## Cd2PCl in I-42d
r2SCAN+rVV10 results
net magnetic moment: 0.00 μB/atom